Computed values

[RPA@r2SCAN] Zr3MoC4 (space group I4/mmm): E_f = -0.72 eV per atom